Formula	Symmetry	Case	Theory	Remark	Result
HfZr5Ti4Si6	Amm2	-	PET-OMAD-S (machine-learned potential)	without LO-TO splitting	highest Γ-point phonon frequency 364 cm^-1
TiBr₃ (titanium tribromide)	-	sheet, uniaxial ε = +0.75% along the shortest lattice translation	DFT-r2SCAN	-	VBM depth below vacuum 5.2 eV